{"formula": "CrMoCl4F2", "sg": "P4/m", "xc": "PBE+U", "volume [Å³/atom]": 22.0}
{"formula": "Si2O3(OH)2", "sg": "Cmc2_1", "xc": "r²SCAN+rVV10", "volume [Å³/atom]": 12.2}
{"formula": "K2CoH7", "sg": "P4_2nm", "xc": "r2SCAN meta-GGA", "volume [Å³/atom]": 12.8}
{"formula": "Ag2WTe4", "sg": "I-42m", "xc": "r²SCAN+rVV10", "volume [Å³/atom]": 31.2}
{"formula": "Cs2NaAuF6", "sg": "I4/mmm", "xc": "r²SCAN+rVV10", "volume [Å³/atom]": 17.7}
{"formula": "NaMnTiTe4", "sg": "Pm", "xc": "r2SCAN meta-GGA", "volume [Å³/atom]": 30.3}
{"formula": "LiFe3C", "sg": "Pm-3m", "xc": "DFT (PBE)", "volume [Å³/atom]": 10.7}
{"formula": "AuW2S4Br", "sg": "Pmc2_1", "xc": "r²SCAN+rVV10", "volume [Å³/atom]": 21.2}
{"formula": "YbNiBiF", "sg": "P4/nmm", "xc": "r2SCAN meta-GGA", "volume [Å³/atom]": 18.6}
{"formula": "TiMo4B15", "sg": "R3m", "xc": "DFT (PBE)", "volume [Å³/atom]": 8.4}
{"formula": "LiIrSi", "sg": "Fdd2", "xc": "r2SCAN meta-GGA", "volume [Å³/atom]": 12.0}
{"formula": "K3Au3Bi2", "sg": "P-3m1", "xc": "r²SCAN+rVV10", "volume [Å³/atom]": 38.2}